Simulation summary

With r2SCAN + dilute-defect thermodynamics, we obtain for Al2Ti in Cmmm (0.2 at.% excess Ti, with the a axis shorter than b) (remark: this method missed its lab check on diffusion in compounds; may not be converged with the cell's size; uses lower magnetic states in which it wasn't relaxed) an apparent b-axis diffusion activation energy at 300 °C, Al antisite–vacancy complex mechanism, formation plus migration of 6.92 eV.

With r2SCAN + dilute-defect thermodynamics, we obtain for Al3Zr (zirconium trialuminide) in No. 139 (D0_23 structure, 0.2 at.% excess Al) (remark: this method missed its lab check on diffusion in compounds; a lower path may exist) an apparent basal-plane diffusion activation energy at 300 °C, Al antisite–vacancy complex mechanism, formation plus migration of 3.41 eV and an in-plane (⟂ c) effective diffusion activation energy at 300 °C, divacancy mechanism, including formation and migration terms of 4.24 eV.

Calculations on CuAl in No. 12 (Cu-rich by 0.2 at.%, β = 125°) with RPBE + dilute-defect thermodynamics (remark: the same calculation in r2SCAN missed its lab check on diffusion in compounds; a lower path may exist) yield an apparent b-axis diffusion activation energy at 300 °C, Al antisite–vacancy complex mechanism, formation plus migration of 2.38 eV and an apparent b-axis diffusion activation energy at 300 °C, Cu antisite–vacancy complex mechanism, formation plus migration of 1.63 eV.

With PBEsol + dilute-defect thermodynamics, we obtain for Al3V (vanadium trialuminide) in No. 139 (D0_22 structure, 0.2 at.% excess V) (remark: the same calculation in r2SCAN missed its lab check on diffusion in compounds; uses lower magnetic states in which it wasn't relaxed) an apparent basal-plane diffusion activation energy at 300 °C, Al antisite–vacancy complex mechanism, formation plus migration of 8.93 eV.

Calculations on Ni2Al3 in No. 164 (0.2 at.% Ni-rich) with RPBE + dilute-defect thermodynamics (remark: the same calculation in r2SCAN missed its lab check on diffusion in compounds; a lower path may exist) yield an apparent basal-plane diffusion activation energy at 300 °C, Al antisite–vacancy complex mechanism, formation plus migration of 4.45 eV, an apparent basal-plane diffusion activation energy at 300 °C, Ni antisite–vacancy complex mechanism, formation plus migration of 4.63 eV and an in-plane (⟂ c) effective diffusion activation energy at 300 °C, divacancy mechanism, including formation and migration terms of 4.27 eV.

Calculations on Pd2Al3 in No. 164 (0.2 at.% Al-rich) with PBEsol + dilute-defect thermodynamics (remark: the same calculation in r2SCAN missed its lab check on diffusion in compounds; a lower path may exist) yield an apparent basal-plane diffusion activation energy at 300 °C, Al antisite–vacancy complex mechanism, formation plus migration of 2.14 eV, an apparent basal-plane diffusion activation energy at 300 °C, Pd antisite–vacancy complex mechanism, formation plus migration of 6.25 eV and an in-plane (⟂ c) effective diffusion activation energy at 300 °C, divacancy mechanism, including formation and migration terms of 3.85 eV.

Calculations on Cu3Al in Pmmn (0.2 at.% excess Cu, with the a axis shorter than b) with RPBE + dilute-defect thermodynamics (remark: the same calculation in r2SCAN missed its lab check on diffusion in compounds; a lower path may exist) yield an apparent b-axis diffusion activation energy at 300 °C, Al antisite–vacancy complex mechanism, formation plus migration of 2.17 eV and an effective diffusion activation energy parallel to b at 300 °C, divacancy mechanism, including formation and migration terms of 2.73 eV.

With RPBE + dilute-defect thermodynamics, we obtain for Al3Ni in Pnma (0.2 at.% excess Al) (remark: the same calculation in r2SCAN missed its lab check on diffusion in compounds; a lower path may exist) an apparent b-axis diffusion activation energy at 300 °C, Al antisite–vacancy complex mechanism, formation plus migration of 2.12 eV and an apparent b-axis diffusion activation energy at 300 °C, Ni antisite–vacancy complex mechanism, formation plus migration of 4.77 eV.

With RPBE + dilute-defect thermodynamics, we obtain for Ru2Al3 in No. 139 (0.2 at.% Al-rich) (remark: the same calculation in r2SCAN missed its lab check on diffusion in compounds; uses lower magnetic states in which it wasn't relaxed) an apparent c-axis diffusion activation energy at 300 °C, Al antisite–vacancy complex mechanism, formation plus migration of 3.36 eV.